{"compound": "Pt2Fe5Pd3", "space_group": "P2/m", "method": "PBEsol", "mean distance between the platinum site and the 12 closest atoms [Å]": 2.660}
{"compound": "CoPt4Ni8", "space_group": "C2/m", "method": "PBEsol", "mean distance between the platinum site and the 12 closest atoms [Å]": 2.575}
{"compound": "PtPd2Ni6", "space_group": "C2/m", "method": "PBEsol", "mean distance between the platinum site and the 12 closest atoms [Å]": 2.602}
{"compound": "FeCoPt4", "space_group": "P21/m", "method": "r2SCAN", "mean distance between the platinum site and the 12 closest atoms [Å]": 2.730}
{"compound": "Fe2Pd8Pt", "space_group": "C2/m", "method": "r2SCAN", "mean distance between the platinum site and the 12 closest atoms [Å]": 2.789}
{"compound": "MnRh2Pt6", "space_group": "C2/m", "method": "PBEsol", "remark": "not the ground state", "mean distance between the platinum site and the 12 closest atoms [Å]": 2.743}
{"compound": "Pt3Ni4", "space_group": "C2/m", "method": "r2SCAN", "mean distance between the platinum site and the 12 closest atoms [Å]": 2.634}
{"compound": "Ni5Co2Pt4", "space_group": "Cm", "method": "PBEsol", "mean distance between the platinum site and the 12 closest atoms [Å]": 2.615}
{"compound": "Rh6PtCu", "space_group": "C2/m", "method": "r2SCAN", "mean distance between the platinum site and the 12 closest atoms [Å]": 2.701}
{"compound": "FePtNi4", "space_group": "C2/m", "method": "PBEsol", "mean distance between the platinum site and the 12 closest atoms [Å]": 2.543}